polar orthorhombic (Pca21) ZrO2 with Ge on 6.25% of the cation sites and uncompensated vacancies on 3.12% of the O sites, stress-free, one quasi-random Zr30Ge2O62 cell, uniform polarization reversal with oxygen crossing the cation planes, through Pbcm by r2SCAN+rVV10 → V/N_cation at the transition state 33.37 Å3, calculated Eg (at the transition state) 3.0 eV
low-density amorphous structure of InGaZnO4 at 5.24 grams per cubic centimetre, O atom (bonded to 2 In, 1 Ga and 1 Zn; 3.17 Å from the defect) (the higher in coupling of 2 such) at an O vacancy (charge +2; the missing O was bonded to 2 Ga and 1 Zn; nearest metals Zn at 2.3 Å, Ga at 2.5 Å, Ga at 2.7 Å, In at 3.3 Å and Ga at 3.8 Å) by LAK on r2SCAN geometries (remark: such values missed their lab check; a learned potential made the glass; includes a lasting rearrangement of the glass) → ¹⁷O QCC (C_Q) 2.13 MHz